Simulation summary

Bi16Ge16TcTe47 [P1] / r2SCAN+rVV10 / crystallographic density Dx: 6.55 g/cm³ / energy above the convex hull of competing phases: 50 meV atom⁻¹ / cohesive energy: 3.02 eV/atom
La-Mg-Ga compound LaMg5Ga2 [Immm] / r2SCAN+rVV10 / crystallographic density Dx: 3.63 g/cm³ / energy above the convex hull of competing phases: 32 meV atom⁻¹ / cohesive energy: 2.71 eV/atom / D(EF): 0.35 per eV per atom